We ran DFT-PBEsol on Sr2IrPtN2 (space group Pmmm) (remark: without LO-TO splitting) and found that its highest-frequency Γ mode without LO–TO splitting is 858 cm⁻¹. When Ba2IrO4 (space group I4/mmm, tetragonal) (biaxially strained by +1% in the (110) plane, cell otherwise fixed) is calculated with DFT-PBEsol (remark: without LO-TO splitting), the highest-frequency Γ mode without LO–TO splitting is 570 cm⁻¹.